DFT results

Within r2SCAN+rVV10, CsNaSiS₃ (P1̄) is found to have a closest Si–S contact distance of 2.06 Å, a closest Na–S contact distance of 2.80 Å and a closest Cs–S contact distance of 3.46 Å.
Within r2SCAN meta-GGA, LaTiPt2Al (I-4m2) is found to have a modulus of rigidity of 28.2 GPa, a Young's modulus (Y) of 78.9 GPa, a Poisson's ratio of 0.40, a calculated density of 9.99 g/cc, an inverse volume compressibility of 129 GPa and a universal elastic anisotropy (A_U) of 0.13.
Within r2SCAN meta-GGA, NbSn3 (Imm2) is found to have a reflectance at 450 nm of 60 %, a reflectance at 550 nm of 54 %, a reflectance at 633 nm of 55 % and a reflectance at 650 nm of 54 %.
TaFeP (Pnma) was studied in r2SCAN meta-GGA, where its interband contribution to ε_2 at 3 eV equals 19 and its interband contribution to ε_2 at 5 eV equals 11.
Zr₂TiInO (P4/mmm) was studied in r2SCAN meta-GGA, where its V_zz at the Zr nucleus equals -1.30 ×10²¹ V/m², its asymmetry parameter of the electric field gradient at Zr equals 0.01, its absolute value of the nuclear quadrupole coupling constant of zirconium equals 5.55 MHz, its max. NQR freq. (Zr) equals 1.67 MHz, its V_zz at the Ti nucleus equals -4.15 ×10²¹ V/m² and its asymmetry parameter of the electric field gradient at Ti equals 0.00.
Tl₄TiSe₄ (P2₁/c) was studied in r2SCAN+rVV10, where its V_zz at the Ti nucleus equals 0.77 ×10²¹ V/m², its asymmetry parameter of the electric field gradient at Ti equals 0.51, its absolute value of the nuclear quadrupole coupling constant of titanium equals 4.61 MHz and its max. NQR freq. (Ti) equals 0.962 MHz.
Within r2SCAN meta-GGA, cubic perovskite barium germanate is found to have an enthalpy of formation of -2.31 eV/atom.
C10H9BrClNO2 (P21) was studied in r2SCAN+rVV10 shifted to the HSE06 gap, where its n_∞ equals 1.78, its optical permittivity ε_opt equals 3.15, its n at 589 nm equals 1.81, its long-wavelength Δn equals 0.170, its birefringence value (Δn) at λ = 589 nm equals 0.198 and its V_d equals 29.
Within r2SCAN meta-GGA, Pt4AgZn8 (Pmm2) is found to have a Pt 5d orbital occupancy per atom of 9.3, an occupied Pt 5d band centre relative to E_F of -3.51 eV, an Ag 4d orbital occupancy per atom of 9.9, an occupied Ag 4d band centre relative to E_F of -5.11 eV, a Zn 3d orbital occupancy per atom of 10 and an occupied Zn 3d band centre relative to E_F of -7.67 eV.
Within r2SCAN meta-GGA, calcium borohydride borate (Cmc2₁) is found to have a band gap pressure coefficient of 37.9 meV/GPa, a calculated volume deformation potential of the band gap a_V of -1.89 eV, a calculated direct band gap deformation potential ∂E_g,dir/∂ln V of -1.89 eV and an inverse volume compressibility of 49.8 GPa.
Within r2SCAN meta-GGA, BaF₄ (R3̄m) is found to have a Ba 5p orbital occupancy per atom of 6.0, a mean energy of the filled barium 5p states measured from the valence band edge of -8.53 eV, a F 2p orbital occupancy per atom of 5.4 and a mean energy of the filled fluorine 2p states measured from the valence band edge of -1.75 eV.
Within r2SCAN+rVV10, RbTlI₂ (P4/mmm) is found to have a V_zz at the I nucleus of -8.45 ×10²¹ V/m², an asymmetry parameter of the electric field gradient at I of 0.86, an absolute value of the nuclear quadrupole coupling constant of iodine of 141 MHz and a max. NQR freq. (I) of 38.0 MHz.